Computed values

Crystal  Space group  Method  B0 [GPa]
cubic ordered In0.75Ga0.25Bi  P-43m, No. 215  r2SCAN+rVV10  40
TaRu7  P-6m2  r2SCAN meta-GGA  313
monoclinic Ti4C3  C2/m, No. 12  r2SCAN meta-GGA  202
tetragonal NiZr12Sn3O32  I-42m, No. 121  r2SCAN meta-GGA  225
cubic Nd6DySe8  Fm-3m, No. 225  r2SCAN+rVV10  70
triclinic Sr8Y3Cu8MnNb4O32  P1, No. 1  r2SCAN+U  133
cubic PdRh2Se4  Fd-3m, No. 227  r2SCAN meta-GGA  108
Ti6CN5  C2/m  r2SCAN meta-GGA  288
Gd7YGa8O24  Cm  r2SCAN meta-GGA  197
rhombohedral Sr3In4O9  R32, No. 155  r2SCAN meta-GGA  128
NiGeTeO6  P42nm  r2SCAN+U+rVV10  218
orthorhombic Zn2AlO2N  Cmc21, No. 36  r2SCAN meta-GGA  169
tetragonal Sc3InS6  I41/amd, No. 141  r2SCAN meta-GGA  60
Ti3VMo  P21/m  r2SCAN meta-GGA  128
cubic PtSbSe  P213, No. 198  r2SCAN+rVV10  113
hexagonal YCo(CN)6 (yttrium hexacyanocobaltate)  P63/mmc, No. 194  r2SCAN meta-GGA  56
rhombohedral AgRhS2  R3m, No. 160  r2SCAN+D4  104
monoclinic V8GaC4  C2/m, No. 12  DFT-LDA  228
monoclinic LiMg3VO5  Cm, No. 8  r2SCAN+U  160
Sc4CS2  R-3m  r2SCAN meta-GGA  102
Ti2Zn3Al3  Pmmm  r2SCAN+rVV10  118
rhombohedral GeMoO2  R-3m, No. 166  r2SCAN meta-GGA  150
Ta5Ge3  I4/mcm  r2SCAN+rVV10  220
Fe3Ni20B6  Fm-3m  r2SCAN meta-GGA  242